Compound, Space group, System, Method, Largest shift of a host atom [Å]
SrPbSe2, R-3m, "neutral Cu interstitial, 28-atom cell", r2SCAN, 0.259
InAlAsSb, R3m, "neutral As interstitial, 28-atom cell", r2SCAN, 1.035
K3HfNb2O9, P-3m1, "neutral Nb interstitial, 30-atom cell", r2SCAN, 0.945
iridium gallium oxide IrGaO4, "I4_1md, #109", "neutral interstitial O (O_i), 24-atom cell", r2SCAN, 0.713
CsB3H8, "Cmcm, #63", "neutral B-site vacancy (VB) (3-fold site), 72-atom cell", PBEsol, 1.294
lanthanum tin selenide LaSnSe, "I4/mmm, #139", "neutral interstitial Sn (Sn_i), 30-atom cell", r2SCAN, 0.553
Al3N2As, "P6_3mc, #186", "neutral H in an interstitial position (H_i), 48-atom cell", r2SCAN, 0.153
CaRhAl11, P-1, "neutral C interstitial, 26-atom cell", r2SCAN, 0.088
In3PAs2, "P6_3mc, #186", "neutral F in an interstitial position (F_i), 36-atom cell", r2SCAN, 0.232
lanthanum nickel gallium germanide La2Ni3GaGe4, "P-4m2, #115", "neutral interstitial Ge (Ge_i), 30-atom cell", r2SCAN, 0.808
hafnium gallium carbide Hf3GaC, "Cmcm, #63", "neutral interstitial Hf (Hf_i), 30-atom cell", r2SCAN, 0.807
CaYPd5Ge2, P4/mmm, "neutral H interstitial, 36-atom cell", r2SCAN, 0.137
Ga4Al2P3As3, "Pm, #6", "neutral interstitial P (P_i), 24-atom cell", r2SCAN, 1.105
MgRhCu2 intermetallic, "P4/mmm, #123", "neutral N in an interstitial position (N_i), 32-atom cell", r2SCAN, 0.111
Sc2AuAl3, R-3m, "neutral C interstitial, 24-atom cell", r2SCAN, 0.327
SrCu intermetallic, "Pnma, #62", "neutral Cu-site vacancy (VCu) (site 1 of 2), 32-atom cell", r2SCAN, 0.244